Computed values

amorphous SiO2 with 4.1 OH/nm², band of the antisymmetric Si-Cl stretch of Cl bonded to Si (the lower in wavenumber of 2 such; one mode per cell) at the reacting site after the step O-H* + SiCl4 → O-SiCl3* + HCl, 1.5 nm² cell by PBEsol (remark: not checked against measurements; one small patch, and a learned potential made the glass; another conformer than in r2SCAN+rVV10; the product may have lower forms; rough, from few k-points) -> IIR per cell (in-plane, x + y) 92 km/mol
otherwise hydrogen-covered silicon (110) face, band of the Si-C stretch of CH3 bonded to Si (mixed with the wag of SiH2 bonded to C and Si; one mode per cell) at the reacting site before the step SiH2CH3* → SiH* + CH4(g) (at two bonded surface atoms (Si-SiH2CH3 and Si-H)), 1.3 nm² cell by r2SCAN+rVV10 (remark: not checked against measurements) -> surface-normal component of the infrared intensity per cell 19 km/mol
pristine Mo(110) slab, band of the Si-H stretch of SiH bonded to four Mo (one mode per cell) at the reacting site after the step SiH2Cl* → SiH2* + Cl* (earlier: SiH2Cl2 dissociates at its bond to Cl), 1.1 nm² cell by r2SCAN+rVV10 (remark: not checked against measurements; the product may have lower forms) -> surface-normal component of the infrared intensity per cell 31 km/mol
β-Si3N4(0001) (NH2: 6.0 nm⁻², NH: 6.0 nm⁻²), band of the skeletal bend at CH bonded to two C and Ru (mixed with the skeletal bend at Ru bonded to six C and N; skeletal bend at C bonded to O and Ru; the lower in wavenumber of 2 such; 2 modes per cell) at the reacting site after the step Ru(chd)(CO)3 → Ru(chd)(CO)2* + CO (chd = 1,3-cyclohexadiene), 1.5 nm² cell by PBEsol (remark: not checked against measurements; the product may have lower forms) -> surface-normal component of the infrared intensity per cell 5.0 km/mol
hydroxyl-terminated monoclinic HfO2(-111) with 2.3 terminal and 2.3 bridged OH per nm², band of the bend of OH bonded to two Hf (the higher in wavenumber of 2 such; 2 modes per cell) at the reacting site before the step O-H* + Si2Cl6 → O-Si(SiCl3)Cl2* + HCl (SiCl3 = trichlorosilyl), 1.3 nm² cell by rev-vdW-DF2 (remark: not checked against measurements) -> surface-normal component of the infrared intensity per cell 1.4 km/mol
pristine Ir(111) slab, band of the rock of CH3 bonded to Ga (the 3rd highest in wavenumber of 3 such; one mode per cell) at the reacting site after the step GaMe3 → GaMe2* + Me*, 1.0 nm² cell by rev-vdW-DF2 (remark: not checked against measurements; the product may have lower forms) -> surface-normal component of the infrared intensity per cell 0.0 km/mol